Computed values

compound; space group; theory; remark; result
ScIn2AlN4; C2/m; DFT (PBEsol); without LO-TO splitting; highest zone-center phonon frequency 618 cm-1
Zn2SeTe; P3m1; DFT (PBEsol); -; mean electron effective mass 0.09 m_e
Al2 In2 P3 Sb1; Pmm2, No. 25; DFT (PBEsol); -; "transverse speed of sound in a polycrystal 2.813 km/s; elastic Debye temperature 320.4 K"
O5 Sr2 Y2; C2/m, No. 12; DFT (PBEsol); -; volume 15.7 Å³/atom
Nb5 W1; C2/m, No. 12; PET-MAD-S 1.6 (machine-learned potential); -; volume 17.8 Å³/atom
elpasolite Cs2KScCl6; -; PET-OMat-S (machine-learned potential); -; formation energy -2.27 eV/atom
C1 Si5; Imm2, No. 44; DFT (PBEsol); -; formation energy 0.12 eV/atom
Al2 Ni3 Pd1 Ti2; P-4m2, No. 115; MACE-MPA-0 (machine-learned potential); -; bulk modulus 151 GPa